Simulation summary

| crystal | space group | system | method | atomic volume [Å³ per atom] |
|---|---|---|---|---|
| ReVSTe3 | P3m1, #156 | 4 GPa | r2SCAN+D3(BJ) | 20.8 |
| InAlN2 | P-4m2 | - | PBE | 13.1 |
| NbV2TiSi8 | Pmm2, #25 | (001) biaxial strain, ε = -1% | PBE | 13.8 |
| half-Heusler titanium cobalt antimonide | - | - | PET-OMAD-S (machine-learned potential) | 16.4 |
| Al3PAsSb | Imm2, #44 | - | LDA | 23.4 |
| IrTi3Si4 | Pm, #6 | ε_[100] = -2.25%, uniaxial | r2SCAN+D3(BJ)-ATM | 14.1 |
| KLaNb2O6 | P4/mmm | - | PBEsol | 12.9 |
| Sr2TiSnO6 | I4/m | -2.4% biaxial strain in the (001) plane | rigid-ion Morse (force field) | 12.4 |